Simulation summary

hexagonal Np2Sb (P6_3/mmc) by r2SCAN → volume-normalized absorption cross section of a small nanosphere in water (400–700 nm) 11 μm²/μm³, volume-normalized absorption cross section of a small nanosphere in water (700–1350 nm) 4.2 μm²/μm³
tetragonal CsMn2P2 (I4/mmm) by r2SCAN → volume-normalized absorption cross section of a small nanosphere in water (400–700 nm) 14 μm²/μm³, volume-normalized absorption cross section of a small nanosphere in water (700–1350 nm) 3.3 μm²/μm³
CoNi3Si2 (Ibam) by r2SCAN → volume-normalized absorption cross section of a small nanosphere in water (400–700 nm) 16 μm²/μm³, volume-normalized absorption cross section of a small nanosphere in water (700–1350 nm) 4.0 μm²/μm³
tetragonal AgSe3Te2 (I4/mmm) by r²SCAN+rVV10 → volume-normalized absorption cross section of a small nanosphere in water (400–700 nm) 7.4 μm²/μm³, volume-normalized absorption cross section of a small nanosphere in water (700–1350 nm) 2.4 μm²/μm³
tetragonal GaNb2Ru5Si2 (P4/mbm) by r2SCAN → volume-normalized absorption cross section of a small nanosphere in water (400–700 nm) 9.2 μm²/μm³, volume-normalized absorption cross section of a small nanosphere in water (700–1350 nm) 3.5 μm²/μm³
monoclinic C3Ta2V2 (C2/m) by r2SCAN → volume-normalized absorption cross section of a small nanosphere in water (400–700 nm) 13 μm²/μm³, volume-normalized absorption cross section of a small nanosphere in water (700–1350 nm) 5.3 μm²/μm³
monoclinic CuHf2Si2 (C2/m) by r2SCAN → volume-normalized absorption cross section of a small nanosphere in water (400–700 nm) 13 μm²/μm³, volume-normalized absorption cross section of a small nanosphere in water (700–1350 nm) 4.9 μm²/μm³
cubic Fe7Zn (Fm-3m) by r2SCAN → volume-normalized absorption cross section of a small nanosphere in water (400–700 nm) 18 μm²/μm³, volume-normalized absorption cross section of a small nanosphere in water (700–1350 nm) 4.7 μm²/μm³